DFT results

We ran HSE06 on r²SCAN geometries on the recoil ejection of HfF2 from the surface of fluorinated monoclinic HfO2(001), with 7.6 bridging F per nm² (kick along the outward normal to the group HfF2 as a whole with ligands that it shared with its neighbours, which has 4 Hf-O and 2 F-Hf bonds to the surface and whose Hf lies 1.13 Å below the highest atom, 1.06 nm² cell at 0 K) (remark: not checked against measurements; may be of another electronic state than r2SCAN's) and found that its frozen-atom removal energy (to take neutral HfF2 far away with every atom frozen) is 17.38 eV.